{"formula": "single N adatom on clean NiAl(110)", "xc": "r2SCAN+rVV10", "remark": "this method missed its lab check on barriers", "hopping barrier along the easiest diffusion direction [eV]": 1.502}
{"formula": "single Co adatom on Mo(110) with Ti in a quarter of its top layer", "xc": "r2SCAN+rVV10", "remark": "not checked against measurements; functionals disagree on its spin; the added element's arrangement is assumed", "hopping barrier along the easiest diffusion direction [eV]": 0.587}
{"formula": "a single W adatom on Cu(100) with Ni in a quarter of its top layer", "xc": "RPBE", "remark": "not checked against measurements; functionals disagree on its spin; the added element's arrangement is assumed", "hopping barrier along the easiest diffusion direction [eV]": 1.250}
{"formula": "single Mg adatom on clean ZrN(100)", "xc": "RPBE", "remark": "the same calculation in r2SCAN+rVV10 missed its lab check on barriers; the program warned about an electronic state", "hopping barrier along the easiest diffusion direction [eV]": 0.335}
{"formula": "one hafnium atom adsorbed on the bare (0001) face of β-phase Si₃N₄", "xc": "rev-vdW-DF2", "remark": "the same calculation in r2SCAN+rVV10 missed its lab check on barriers; the adatom is metastable, as it's lower once it enters or rearranges the surface; it may sink or react before it hops; the surface is metastable, as it has a lower form", "hopping barrier along the easiest diffusion direction [eV]": 2.427}
{"formula": "a single Mo adatom on Ta(110) with Ge in a quarter of its top layer", "xc": "DFT-PBEsol", "remark": "not checked against measurements; the adatom is metastable, as it's lower once it enters or rearranges the surface; it may sink or react before it hops; probably depends on the cell's size; the clean slab's structure differs between functionals; the added element's arrangement is assumed", "hopping barrier along the easiest diffusion direction [eV]": 1.560}
{"formula": "a single F adatom on bare InP(110)", "xc": "rev-vdW-DF2", "remark": "the same calculation in r2SCAN+rVV10 missed its lab check on barriers", "hopping barrier along the easiest diffusion direction [eV]": 0.206, "ΔE_hop, second easiest direction [eV]": 0.767}
{"formula": "a single Zn adatom on bare MgO(100)", "xc": "DFT-PBEsol", "remark": "the same calculation in r2SCAN+rVV10 missed its lab check on barriers", "hopping barrier along the easiest diffusion direction [eV]": 0.035}
{"formula": "a single Al adatom on Al(111) with Mg in a quarter of its top layer", "xc": "r2SCAN+rVV10 in VASP", "remark": "not checked against measurements; the added element's arrangement is assumed", "hopping barrier along the easiest diffusion direction [eV]": 0.742}
{"formula": "single palladium adatom supported on monolayer PtS₂ in the 1T phase", "xc": "r2SCAN+rVV10", "remark": "this method missed its lab check on barriers", "hopping barrier along the easiest diffusion direction [eV]": 0.055}
{"formula": "a single Ge adatom on W(110)", "xc": "DFT-PBEsol", "remark": "the same calculation in r2SCAN+rVV10 missed its lab check on barriers", "hopping barrier along the easiest diffusion direction [eV]": 0.659}
{"formula": "a single B adatom on Fe(100)", "xc": "r2SCAN+rVV10", "remark": "this method missed its lab check on barriers", "hopping barrier along the easiest diffusion direction [eV]": 1.484}
{"formula": "isolated Ga adatom on Ti(0001)", "xc": "r2SCAN+rVV10", "remark": "this method missed its lab check on barriers", "hopping barrier along the easiest diffusion direction [eV]": 0.061}
{"formula": "single Bi adatom on a WS₂ monolayer", "xc": "rev-vdW-DF2", "remark": "the same calculation in r2SCAN+rVV10 missed its lab check on barriers; a closer site of lower spin may have been missed", "hopping barrier along the easiest diffusion direction [eV]": 0.025}
{"formula": "isolated Sn adatom on Rh(100)", "xc": "RPBE", "remark": "the same calculation in r2SCAN+rVV10 missed its lab check on barriers", "hopping barrier along the easiest diffusion direction [eV]": 0.625}
{"formula": "single Zn adatom on clean RuAl(110)", "xc": "r2SCAN+rVV10", "remark": "this method missed its lab check on barriers; the program warned about an electronic state; the slab's magnetism may be an artefact", "hopping barrier along the easiest diffusion direction [eV]": 0.407, "ΔE_hop, second easiest direction [eV]": 0.599}
{"formula": "single Cu adatom on 1 ML pseudomorphic Ru/Pt(111)", "xc": "DFT-PBEsol", "remark": "not checked against measurements; the added element's arrangement is assumed", "hopping barrier along the easiest diffusion direction [eV]": 0.195}
{"formula": "single Co adatom on 1 ML pseudomorphic Re/Ru(0001)", "xc": "r2SCAN+rVV10", "remark": "not checked against measurements; the added element's arrangement is assumed", "hopping barrier along the easiest diffusion direction [eV]": 0.208}
{"formula": "a single Na adatom on TiN(111), with a full layer of O in the places of the next N", "xc": "RPBE", "remark": "the same calculation in r2SCAN+rVV10 missed its lab check on barriers; an idealized termination", "hopping barrier along the easiest diffusion direction [eV]": 0.121}